First-principles data

Crystal  Space group  Case  Theory  Remark  Result
SrY4Rh5  P4/mmm  -  r²SCAN  doubtful  density of states within about 0.2 eV of the Fermi energy 0.472 states/eV per atom
Ga7P2As5  I-4m2  Sb substituting for As (site 3 of 3), 1 in 10  HSE  -  calculated widest gap in the density of states around E_F 1.483 eV; calculated energy of the lowest unoccupied state relative to the highest occupied state 1.483 eV
K2NaSbO4  I-4  -  r²SCAN  -  average electron effective mass 0.50 m_e
Ru3Co2Ni2  Cm  (010) facet, 3.9 Å film  GGA-PBEsol  -  E_surf 3.0 J m-2